DFT results

Crystal	Case	Functional	Remark	(1+/1−) thermodynamic transition level below the conduction band edge [eV]
Cl on O's site in amorphous InGaZnO4 (cooled at 270 K/ps)	at an O site originally bonded to Ga at 1.82 Å, Ga at 1.84 Å, In at 2.31 Å	r2SCAN	a learned potential made the glass; not checked against measurements; one site in one model; one of its charges may have a lower form; may include the glass's own relaxation; includes a lasting rearrangement of the glass	-0.57